Calculated properties

Compound; Case; Functional; Remark; Result
reaction Al(C2H5)(Cp)* → Al(C2H5)* + (Cp)* on Al-terminated Al3Ta(110); -; rev-vdW-DF2; the saddle has no imaginary mode on a rigid slab; "Al-C distance in the transition state (breaking bond) 3.01 Å; net Bader charge on the adsorbate in the transition state -0.61 e; zero-point correction to the forward barrier 0.00 eV"
aqueous cleavage of the Si-Si bond of Si(OSiH3)3-SiH3 (a cluster model of silicon under its native oxide) by F⁻; 1 M etchant, 3 more waters treated explicitly, associative channel; ωB97M-V/C-PCM//B3LYP-D4; this method missed its lab check; "Gibbs energy of the reactant complex relative to the separated reactants (25 °C) 51.3 kJ/mol; Gibbs energy of the first intermediate relative to the separated reactants (adduct, 25 °C) 25.0 kJ/mol; Gibbs energy of the second transition state relative to the separated reactants (Si-Si breaks, 25 °C) 65.0 kJ/mol; Gibbs energy of the second intermediate relative to the separated reactants (with the bond broken and a new group on the center, 25 °C) 40.3 kJ/mol; Gibbs energy of the third transition state relative to the separated reactants (H transfer, 25 °C) 63.1 kJ/mol; Gibbs energy of the product complex relative to the separated reactants (25 °C) -91.9 kJ/mol"
homogeneous gas reaction in which Al(CH3)2Cl and AlH(CH3)2 swap ligands to yield AlH(CH3)Cl and Al(CH3)3; -; collision-limit rate theory on r²SCAN-D4//ωB97X-D3(BJ); "not checked against measurements; no saddle was found, and the real rate may be far lower; the pair may be trapped as a complex"; "log10 of an upper bound on the rate constant in cm³ molecule⁻¹ s⁻¹ (100 °C, high-pressure limit) -10.4; log10 of an upper bound on the rate constant in cm³ molecule⁻¹ s⁻¹ (200 °C, high-pressure limit) -10.3; log10 of an upper bound on the rate constant in cm³ molecule⁻¹ s⁻¹ (300 °C, high-pressure limit) -10.1; log10 of an upper bound on the rate constant in cm³ molecule⁻¹ s⁻¹ (400 °C, high-pressure limit) -10.1"
free-standing ZrO2 slab (parent phase: monoclinic P21/c, orientation: (110), cation layers: 8); pristine surfaces, ε_biaxial = +3%; r²SCAN+rVV10; "the same calculation in HSE06 missed its lab check; the k-mesh can miss a band edge"; ionisation energy (from the bulk band edge, mean of both faces) 6.09 eV
Si substituting for Al at the (211) twin boundary in θ-CuAl2; 2.71 solute atoms/nm²; r²SCAN; may include another fault beside the boundary; "shortest Si-Cu distance 2.39 Å; shortest Si-Al distance 2.62 Å; Bader charge of the Si solute -1.08 e; expansion normal to the boundary, relative to the clean one -0.06 Å"
Ir_2/β-Mo2N(001) (bare surface); lowest-energy 2D structure, lying flat; GGA-PBEsol; -; "shortest Ir-Ir distance within the cluster 2.75 Å; shortest distance to a surface N atom 1.91 Å; net Bader charge on the cluster -1.06 e; net Hirshfeld spin moment on the cluster 0.0 μB; adhesion energy against the free cluster frozen in this shape (positive if bound) 10.51 eV"
amorphous SiO2 surface with an OH density of 4.1 nm⁻²; etch step (*O)2SiF(OH) + HCl(g) → (*O)SiClF(OH) + *OH (HCl breaking the Si-O back bond), initial first coordination shell of one Si: F at 1.59 Å and O at 1.59, 1.61, 1.63 Å, in-plane cell area 1.45 nm²; ωB97M-V//r²SCAN+rVV10 with a CCSD(T) cluster correction; "r2SCAN+rVV10 missed its lab check on barriers; one patch of a glass that a learned potential made; one site of one small amorphous model; the reference surface relaxed to a lower form; the surface is metastable, as it has a lower form"; "activation barrier (from the adsorbed state) 1.44 eV; transition-state energy (relative to the separated reactants) 1.03 eV; reverse barrier 0.64 eV"
gas-phase dissociation AlMe2(OMe)⁺ → AlMe2 + OCH3⁺ (rearranged); -; ωB97M-V//ωB97X-D3(BJ); not checked against measurements; dissociation energy at 0 K 3.16 eV
amorphous TiO2 surface with an OH density of 4.1 nm⁻²; reaction O-H* + RuO4 → O-RuO3(OH)*, 1.46 nm² supercell, gas pressure 10 Pa; transition-state theory on r²SCAN+rVV10; "this method missed its lab check on sticking probabilities; one patch of a glass that a learned potential made"; "Arrhenius activation energy of the reaction from the adsorbed state (250 °C) 1.15 eV; log10 of the prefactor of the reaction from the adsorbed state in s⁻¹ (250 °C) 11.5; log10 of the rate constant of the reaction from the adsorbed state in s⁻¹ (250 °C) 0.4; log10 of the reverse rate constant in s⁻¹ (250 °C) 9.4; log10 of the forward rate per site in s⁻¹, ignoring the reverse reaction (250 °C) -5.7"
clean (110) surface of molybdenum; reaction WF6 → WF5* + F*, 1.12 nm² supercell, gas pressure 10 Pa; transition-state theory on rev-vdW-DF2//r²SCAN+rVV10; "this method missed its lab check on sticking probabilities; a higher saddle may lie on the way; a lower path may exist; the adsorbed molecule has a nearly broken bond"; "Arrhenius activation energy of the reaction from the adsorbed state (250 °C) 0.59 eV; log10 of the rate constant of the reaction from the adsorbed state in s⁻¹ (250 °C) 7.0; log10 of the forward rate per site in s⁻¹, ignoring the reverse reaction (250 °C) 4.1"
Pt cluster of 5 atoms on the Si(111) surface, each top Si site bearing a single CH3; lowest-energy geometry found, no chemical reaction with the support; GGA-PBEsol; "the same calculation in r2SCAN+rVV10 missed its lab check; a larger cell may hold a lower, longer shape; includes a reaction with the surface; rests on an intact structure that is metastable against reacting with the surface; a cluster changed between flat and heaped in this method; the flat form may be barely stable, or a saddle"; "binding energy per atom against isolated adatoms (positive if bound) -0.76 eV; energy to detach one atom as an isolated adatom -0.14 eV"
reaction [Hf(OH)4(H2O)2] + C5H8O2 ⇌ [Hf(C5H7O2)(OH)3(H2O)] + 2 H2O in aqueous solution; ligand, in any protonation state: acetylacetonate; LC-ωPBE-D3(BJ)/SMD//B3LYP-D4 with no outer waters; not checked against measurements, and ωB97M-V/SMD's mean absolute error on binding constants is 8.1 log units; log10 of the equilibrium constant at 25 °C 7.1
Ce-doped polar orthorhombic (Pca2_1) HfO2 with Ce on 12.5% of cation sites, the dopants filling adjacent cation planes normal to the polar phase's c axis in turn; shift-across path via Pbcm (O crosses the cation planes), homogeneous reversal, Hf28Ce4O64 cell, zero stress; GGA-PBEsol; not checked against measurements; "switching barrier 165.3 meV per formula unit; energy of the reversed state relative to the start, with the dopants left in place -0.1 meV per formula unit; spontaneous polarization (half the charge switched along c) 71.4 μC/cm²"
Al-terminated γ-TiAl(110) bearing a C6H6 adlayer; 1.37 nm² of surface per periodic cell; optB88-vdW//rev-vdW-DF2; not checked against measurements; "mean adsorption energy per adsorbate (negative if bound) (0.7 per nm²) -0.56 eV; mean adsorption energy per adsorbate (negative if bound) (1.5 per nm²) -0.58 eV; mean adsorption energy per adsorbate (negative if bound) (2.2 per nm²) -0.58 eV; mean adsorption energy per adsorbate (negative if bound) (2.9 per nm²) -0.62 eV"
monoclinic (P21/c) HfO2 with Y on 12.5% of the cation sites and compensating vacancies on 3.12% of the O sites; clamped to the polar phase's (111) plane at +2% biaxial strain, in its own lowest orientation, one quasi-random Hf28Y4O62 cell; r²SCAN+rVV10; -; "volume per cation site 33.99 Å³; mean in-plane stress (positive if tensile) -2.3 GPa"
aqueous conversion of [Ce(OH)3(H2O)3] (distorted octahedral, doublet) to [Ce(OH)3(H2O)] (tetrahedral, doublet); any H2O consumed or released counted as liquid water; PBE0-D3(BJ)/SMD//B3LYP-D4 with no outer waters; not checked against measurements; standard Gibbs energy change at 25 °C -4.6 kJ/mol